DFT results

Formula; Functional; Log10 of the hole capture coefficient [cm³/s]; Luminescence energy [eV]; Radiative electron capture coefficient [10⁻¹³ cm³/s]
zinc defect in Al₁₄Ga₂₂N₃₆; VASP (PBE+U); -5.12; 2.99; 0.553